* step SiH₄* → SiH₃* + H* on EtCp-precovered CoSi(100) (Co/Si termination, 1.9 EtCp nm⁻²), 1.56 nm² surface supercell: optB88-vdW//rev-vdW-DF2 (remark: the same calculation in rev-vdW-DF2 missed its lab check on clean surfaces' barriers; the saddle has no imaginary mode on a rigid slab; the saddle is mainly another motion than the bond's breaking; the clean surface's value is doubtful; the clean surface's cell may differ in width) coverage-induced shift of the transition-state energy from its clean-surface value, both relative to the gas phase -0.17 eV